Calculated properties

An aluminum-for-silicon substitution (site 1 of 2) in Ge₃SiC (R3m, #160) (1-in-8 replacement) was studied in DFT-HSE06 (remark: doubtful), where its net spin magnetisation per cell equals 0.492 Bohr magnetons and its largest atomic spin magnetic moment equals 0.046 Bohr magnetons.
Within DFT-PBEsol, a molybdenum-for-vanadium substitution in sodium vanadium oxide (Na₃VO₄) (I4̄2m, #121) (1-in-4 replacement) is found to have a net spin magnetisation per cell of 1 Bohr magnetons.
An iodine-for-sulfur substitution in thallium vanadium sulfide (Tl₃VS₄) (I4̄3m, #217) (1-in-16 replacement) was studied in DFT-PBEsol, where its net spin magnetisation per cell equals 1 Bohr magnetons and its largest atomic spin magnetic moment equals 0.660 Bohr magnetons.
Within revPBE, Bi substituting for Ti in Mg2TiGeO6 (R3) (1 in 4) is found to have a net spin magnetisation per cell of 1 Bohr magnetons and a largest atomic spin magnetic moment of 0.189 Bohr magnetons.
A tin-for-bismuth substitution in bismuth titanium oxide (Bi₂Ti₄O₁₁) (C2/m, #12) (1-in-4 replacement) was studied in DFT-r2SCAN, where its net spin magnetisation per cell equals 1 Bohr magnetons and its largest atomic spin magnetic moment equals 0.120 Bohr magnetons.
A neutral K interstitial in rock-salt KCl (Fm-3m) (32-atom cell) was studied in B3LYP (remark: doubtful), where its net spin magnetisation per cell equals 0.995 Bohr magnetons.
Within PBEsol0, a phosphorus-for-oxygen substitution (next to 2 Zr) in ordered PbZr₀.₅Ti₀.₅O₃ (Pmm2, #25) (16.7% P doping) (remark: doubtful) is found to have a net spin magnetisation per cell of 0.187 Bohr magnetons and a largest atomic spin magnetic moment of 0.056 Bohr magnetons.
A neutral Si vacancy (4-fold site) in GeSi5N8 (R-3m) (28-atom cell) was studied in PBEsol+D3(BJ), where its net spin magnetisation per cell equals 0.001 Bohr magnetons and its largest atomic spin magnetic moment equals 0.001 Bohr magnetons.